DFT-PBEsol gives LaCu2InGe (P4/nmm, no. 129) a lowest zone-center optical phonon frequency (negative if imaginary) of 60.51 cm⁻¹.
DFT-PBEsol gives Hf2MoPtSi2 (Pmc21) a lowest zone-center optical phonon frequency (negative if imaginary) of 88.82 cm⁻¹.
MACE-MPA-0 (machine-learned potential) predicts that Y4RuCu2Zn (R-3m, no. 166) has a lowest zone-center optical phonon frequency (negative if imaginary) of 69.33 cm⁻¹.
PET-OMat-S (machine-learned potential) gives Rh4PdGa5 (P4/mmm, no. 123) a lowest zone-center optical phonon frequency (negative if imaginary) of 45.87 cm⁻¹.
SevenNet-l3i5 (machine-learned potential) gives TlInF3 (I4/mmm) a lowest zone-center optical phonon frequency (negative if imaginary) of 15.86 cm⁻¹.
DFT-PBEsol gives CuSbS (Pnma, no. 62) a lowest zone-center optical phonon frequency (negative if imaginary) of 23.95 cm⁻¹.
DFT-PBEsol gives Ni7Cu2 (P-31m, no. 162) a lowest zone-center optical phonon frequency (negative if imaginary) of 122.4 cm⁻¹.
DFT-PBEsol gives Nb4SnC2S (P-6m2, no. 187) a lowest zone-center optical phonon frequency (negative if imaginary) of 84.72 cm⁻¹.